1. tetragonal CsClF (space group No. 139): r2SCAN meta-GGA (remark: without LO-TO splitting) ω_max(Γ) 411 cm^-1
2. hexagonal GaB2 (space group No. 191): HSE06 hybrid DFT (remark: without LO-TO splitting) ω_max(Γ) 916 cm^-1
3. cubic Mg3InN (space group No. 221): r2SCAN meta-GGA (remark: without LO-TO splitting) ω_max(Γ) 438 cm^-1
4. orthorhombic Ta2HfAsP2 (space group No. 38): DFT (PBEsol) (remark: without LO-TO splitting) ω_max(Γ) 357 cm^-1
5. trigonal NbMo2Se2Te4 (space group No. 156), -3% biaxial strain in the (0001) plane: rVV10 (remark: without LO-TO splitting) ω_max(Γ) 290 cm^-1
6. Lu2CCl2 (space group R-3m), at 3 GPa: SevenNet-l3i5+D3(BJ) (machine-learned potential) (remark: without LO-TO splitting) ω_max(Γ) 463 cm^-1
7. TiSiO4 (space group Cmmm), at 15 GPa: r2SCAN meta-GGA (remark: without LO-TO splitting) ω_max(Γ) 938 cm^-1
8. tetragonal ordered Mg0.25Cd0.5Hg0.25Se (space group No. 121), +2.4% biaxial strain in the (001) plane, other dimensions held: DFT (PBEsol) (remark: without LO-TO splitting) ω_max(Γ) 252 cm^-1
9. Ga7AlP8 (space group R3m): DFT (PBEsol) (remark: without LO-TO splitting) ω_max(Γ) 455 cm^-1
10. RbKAlF5 (space group Pmmm): vdW-DF3-opt2 (remark: without LO-TO splitting) ω_max(Γ) 610 cm^-1
11. cubic Cu7Ge (space group No. 225): DFT (PBEsol) (remark: without LO-TO splitting) ω_max(Γ) 251 cm^-1
12. monoclinic Sn2GeC5 (space group No. 6): DFT (PBEsol) (remark: without LO-TO splitting) ω_max(Γ) 1696 cm^-1
13. monoclinic ordered HgSe0.75Te0.25 (space group No. 8): r2SCAN meta-GGA (remark: without LO-TO splitting) ω_max(Γ) 167 cm^-1
14. tetragonal Ag2ScSn (space group No. 123): DFT (PBEsol) (remark: without LO-TO splitting) ω_max(Γ) 226 cm^-1
15. InGa4P5 (space group R3m), +1% uniaxial strain along [0001]: DFT (PBEsol) (remark: without LO-TO splitting) ω_max(Γ) 377 cm^-1
16. BeO (space group P63/m), at 1.5 GPa: r2SCAN meta-GGA (remark: without LO-TO splitting) ω_max(Γ) 1067 cm^-1; vs lab value: BeO (bromellite, P63mc) at ambient pressure: highest zone-centre phonon = 1097 cm⁻¹ (Raman)
17. CaGa3 (space group Pm-3m): HSEsol (remark: without LO-TO splitting) ω_max(Γ) 241 cm^-1
18. tetragonal ordered Cd0.5Zn0.5PbBi2 (space group No. 82): r2SCAN meta-GGA (remark: without LO-TO splitting) ω_max(Γ) 159 cm^-1
19. cubic Pt7Ni (space group No. 225): PET-OMat-S (machine-learned potential) (remark: without LO-TO splitting) ω_max(Γ) 196 cm^-1
20. WC-type RuB, -1% biaxial strain in the (10-10) plane: DFT (PBEsol) (remark: without LO-TO splitting) ω_max(Γ) 577 cm^-1
21. tetragonal Nb2VMn3 (space group No. 123), +3% biaxial strain in the (110) plane: MACE-MPA-0 (machine-learned potential) (remark: without LO-TO splitting) ω_max(Γ) 259 cm^-1
22. tetragonal MgAl2Te4 (space group No. 97): DFT (PBEsol) (remark: without LO-TO splitting) ω_max(Γ) 339 cm^-1
23. cubic Ca6ZrSe8 (space group No. 225): PET-OMat-S (machine-learned potential) (remark: without LO-TO splitting) ω_max(Γ) 249 cm^-1
24. MoGeSi (space group P4/mmm): PET-OMat-S (machine-learned potential) (remark: without LO-TO splitting) ω_max(Γ) 395 cm^-1
25. tetragonal LiLa2CuO2Se2 (space group No. 115): r²SCAN+D3(BJ)-ATM (remark: without LO-TO splitting) ω_max(Γ) 462 cm^-1
26. rhombohedral Y2PbSnO6 (space group No. 148): DFT (PBEsol) (remark: without LO-TO splitting) ω_max(Γ) 621 cm^-1
27. tetragonal RhPtAl2 (space group No. 123): HSE06 hybrid DFT (remark: without LO-TO splitting) ω_max(Γ) 329 cm^-1
28. orthorhombic InGa3AsBi3 (space group No. 38), on the lattice of InAl3AsBi3: DFT (PBEsol) (remark: without LO-TO splitting) ω_max(Γ) 211 cm^-1
29. WC-type NbN (space group P-6m2): MACE-MPA-0 (machine-learned potential) (remark: without LO-TO splitting) ω_max(Γ) 547 cm^-1
30. hexagonal TiSe2 (space group No. 186), +0.8% biaxial strain in the (0001) plane: rVV10 (remark: without LO-TO splitting) ω_max(Γ) 286 cm^-1
31. PbSn5Se6 (space group C2/m): DFT (PBEsol) (remark: without LO-TO splitting) ω_max(Γ) 143 cm^-1
32. ZrBiSe (space group Immm): DFT-LDA (remark: without LO-TO splitting) ω_max(Γ) 228 cm^-1